{"compound": "Zr₃Ni₂Ge₄", "space_group": "C2/m", "system": "neutral vacancy on the Zr sublattice (8-fold site), 27-atom host supercell", "method": "hybrid DFT (HSE06)", "density of electronic states g(E) within roughly 0.4 eV on either side of the Fermi level [states/eV per atom]": 0.367}
{"compound": "Al₆Te₇Se", "space_group": "Pm", "method": "r²SCAN+D3(BJ)", "remark": "doubtful: it includes the strain energy of another functional's geometry", "E_form [eV atom⁻¹]": -0.4}
{"compound": "Ga₄InAs₂Sb₃", "space_group": "Cm", "system": "Se at the Sb position (next to 4 Ga), 1-in-9 replacement", "method": "MACE-MPA-0 (machine-learned potential)", "substitution energy E_sub [eV]": -0.3}
{"compound": "Ni₅Mg", "space_group": "Cmmm", "method": "r²SCAN+rVV10", "density of electronic states g(E) within roughly 0.2 eV on either side of the Fermi level [states/eV per atom]": 0.907, "spin polarization near EF [%]": -62.59, "maximum local spin moment [μ_B]": 0.650}
{"compound": "WMn2", "space_group": "P63/mmc", "system": "Fe substituting for Mn (site 1 of 2), 1 in 24", "method": "DFT (r2SCAN)", "unit-cell parameter a [Å]": 4.668, "c [Å]": 7.703, "mean distance between the dopant and its 6 nearest neighbours [Å]": 2.379, "relative variation of the volume per atom [%]": -0.155}
{"compound": "CdAg₂GeTe₄", "space_group": "I4̄", "system": "neutral Cd antisite on the Ge site, 32-atom host supercell", "method": "SCAN+rVV10", "computed largest gap near EF [eV]": 0.444, "computed HOMO-LUMO energy gap ΔEHL [eV]": 0.000}
{"compound": "AlInPAs", "space_group": "Pmm2", "system": "neutral As antisite on the Al site (next to 4 As), 32-atom supercell, referenced to the pure elements", "method": "vdW-DF2", "E_f [eV]": 2.4}
{"compound": "NbBa₂O₄ (001) surface", "space_group": "I4/mmm", "system": "t_film = 19.8 Å", "method": "DFT-PBEsol", "WF [eV]": 2.0}
{"compound": "Sc3O", "space_group": "P6322", "system": "neutral C interstitial, 24-atom cell, O-rich", "method": "mBEEF", "remark": "doubtful: it includes the strain energy of another functional's geometry", "E_f [eV]": -1.3}
{"compound": "SnPd₄Sc₂Mg", "space_group": "R3̄m", "system": "neutral Sc antisite on the Pd site (next to 3 Mg, 6 Pd, 4 Sc and 1 Sn), 32-atom host supercell", "method": "DFT (r2SCAN)", "avg. 1NN radial relaxation around the defect (+ outward, − inward) [Å]": 0.022, "maximum displacement of a host atom from its unrelaxed position [Å]": 0.267}
{"compound": "MgCN2", "space_group": "R-3m", "method": "DFT (r2SCAN)", "direction-averaged hole mass mh (harmonic mean) [m0]": 1.169}
{"compound": "Ga₂B₄As₃Sb₃", "space_group": "P3m1", "system": "neutral vacancy on the As sublattice (next to 1 B), 36-atom host supercell", "method": "hybrid DFT (HSE06)", "maximum local spin moment [μ_B]": 0.304}